{"compound": "Cd₆S₅Te", "space_group": "R3", "system": "-0.5% uniaxial strain along [1-100]", "method": "PET-OMat-S+D3(BJ) (machine-learned potential)", "volume [Å³ per atom]": 27}
{"compound": "Co₂TiAs₂", "space_group": "P3̄m1", "method": "PBEsol", "volume [Å³ per atom]": 14}
{"compound": "PdFe₂Ti₃", "space_group": "P4/mmm", "system": "+1% biaxial strain in the (001) plane", "method": "EAM (force field)", "volume [Å³ per atom]": 15}
{"compound": "Li2MgCl4", "space_group": "Cmmm", "method": "LDA", "volume [Å³ per atom]": 18}
{"compound": "SnAl₂BaO₆", "space_group": "P4/mmm", "system": "at 8 GPa", "method": "LDA", "volume [Å³ per atom]": 10}
{"compound": "Sn₃SiC", "space_group": "Ima2", "method": "r2SCAN", "volume [Å³ per atom]": 21}
{"compound": "Pd2Se3", "space_group": "R-3m", "method": "rev-vdW-DF2", "volume [Å³ per atom]": 20}
{"compound": "InNiPtMg", "space_group": "F4̄3m", "system": "+1% uniaxial strain along [111]", "method": "vdW-DF3-opt2", "volume [Å³ per atom]": 16}
{"compound": "Hf₃Ba₄Se₁₀", "space_group": "I4/mmm", "method": "PET-MAD-S 1.6 (machine-learned potential)", "volume [Å³ per atom]": 29}
{"compound": "Mo₅Ta₃", "space_group": "Imm2", "system": "at 4 GPa", "method": "MACE-MPA-0 (machine-learned potential)", "volume [Å³ per atom]": 16}
{"compound": "Al₃N₂As", "space_group": "I4̄m2", "system": "-0.75% biaxial strain in the (001) plane", "method": "TM", "volume [Å³ per atom]": 14}
{"compound": "CoRh₅", "space_group": "P3̄m1", "system": "-0.5% biaxial strain in the (0001) plane", "method": "MACE-MPA-0 (machine-learned potential)", "volume [Å³ per atom]": 14}